First-principles data

Q: What does transition-state theory on r²SCAN+rVV10 give for the reaction [C2H3O2]* + Zr(NMe2)4 → NMe2* + [C2H3O2]Zr(NMe2)3* (Zr(NMe2)4 = tetrakis(dimethylamido)zirconium) at a full inhibitor layer of acetic acid (bound by AcOH → C2H3O2* + ½ H2; 5.6 per nm²), less one molecule per cell, on bare TiN(100) (1.78 nm² cell, gas at 10 Pa) (remark: not checked against measurements; from a constrained structure, not a true saddle; the top may be a constrained point on the way into the layer; with estimated vibrations)?
A: The log10 of the backward rate constant (s⁻¹) at 250 °C is 12.4.

Q: What does transition-state theory on optB88-vdW//r²SCAN+rVV10 give for the reaction Hf(NMe2)4 → C8H23HfN4* + H* (by C-H scission; Hf(NMe2)4 = tetrakis(dimethylamido)hafnium) at a full inhibitor layer of ethanethiol (bound by EtSH → C2H5S* + ½ H2; 6.1 per nm²) on W(110) (clean surface) (1.48 nm² supercell, gas pressure 10 Pa) (remark: not checked against measurements; other bonds change too; the inhibitors move aside, over an unknown barrier; with estimated vibrations)?
A: The log10 of the backward rate constant (s⁻¹) at 250 °C is 9.3.

Q: What does transition-state theory on rev-vdW-DF2//r²SCAN+rVV10 give for the reaction HfCl4 → HfCl3* + Cl* at a full inhibitor layer of trimethoxy(propyl)silane (bound by Si(nPr)(OMe)3 + H* → SiC5H13O2* + CH4O; 2.5 per nm²) on amorphous HfO₂ surface bearing 6.7 OH groups per nm² (1.19 nm² supercell, gas pressure 10 Pa) (remark: not checked against measurements; from a constrained structure, not a true saddle; in the adsorbed product the ligand only bridges to the surface; one patch of a glass that a learned potential made; the top may be a constrained point on the way into the layer; with estimated vibrations)?
A: The log10 of the backward rate constant (s⁻¹) at 250 °C is 5.6.

Q: What does transition-state theory on rev-vdW-DF2//r²SCAN+rVV10 give for the reaction O-H* + SiCl4 → O-SiCl3* + HCl on amorphous SiO₂ surface bearing 4.1 OH groups per nm² (1.45 nm² supercell, gas pressure 10 Pa) (remark: this method missed its lab check on sticking probabilities; one patch of a glass that a learned potential made; the slab has a lower form)?
A: The log10 of the backward rate constant (s⁻¹) at 250 °C is 0.0 and the log10 of the reactive uptake coefficient at 250 °C is -10.7.

Task: estimate the transition-state theory on optB88-vdW//r²SCAN+rVV10 result for the reaction C6H13S* → C6H13* + S* at a full inhibitor layer of hexanethiol (bound by HexSH → C6H13S* + ½ H2; 6.1 per nm²) on Cu(111) (clean surface) (1.48 nm² supercell) (remark: r2SCAN+rVV10 missed its lab check on layers' densities and losses; the products may lie far above their lowest places).
Answer: log10 of the backward rate constant (s⁻¹) at 250 °C 11.9

Q: What does transition-state theory on optB88-vdW//r²SCAN+rVV10 give for the reaction O-H* + WF6 → O-WF5* + HF at a full inhibitor layer of bis(dimethylamino)dimethylsilane (bound by SiMe2(NMe2)2 + H* → SiC4H12N* + C2H7N; 1.8 per nm²), less one molecule per cell, on amorphous Al₂O₃ surface bearing 7.2 OH groups per nm² (1.11 nm² supercell, gas pressure 10 Pa) (remark: not checked against measurements; one patch of a glass that a learned potential made; other bonds change too; the slab has a lower form; with estimated vibrations)?
A: The log10 of the backward rate constant (s⁻¹) at 400 °C is 0.3, the kB T² d ln k_des/dT for the gaseous product at 400 °C is 0.73 eV and the 400 °C desorption rate constant of the gaseous product, as log10(k/s⁻¹) is 10.3.

Q: What does transition-state theory on optB88-vdW//r²SCAN+rVV10 give for the reaction [C6H5N]H* + Mo(NMe2)4 → [C6H5N]Mo(NMe2)3* + HNMe2 (Mo(NMe2)4 = tetrakis(dimethylamido)molybdenum) at a full inhibitor layer of aniline (bound by aniline → C6H6N* + ½ H2; 2.6 per nm²), less one molecule per cell, on Mo(110) (clean surface) (1.54 nm² supercell, gas pressure 10 Pa) (remark: not checked against measurements; an unconfirmed saddle; with estimated vibrations)?
A: The log10 of the backward rate constant (s⁻¹) at 250 °C is 9.5 and the log10 of the reactive uptake coefficient at 250 °C is -1.8.

Q: What does transition-state theory on optB88-vdW//r²SCAN+rVV10 give for the reaction C4H9S* → C4H9* + S* at a full inhibitor layer of butanethiol (bound by BuSH → C4H9S* + ½ H2; 5.7 per nm²) on bare Ru(0001) (1.57 nm² cell) (remark: r2SCAN+rVV10 missed its lab check on layers' densities and losses; the products may lie far above their lowest places)?
A: The log10 of the backward rate constant (s⁻¹) at 250 °C is 8.6.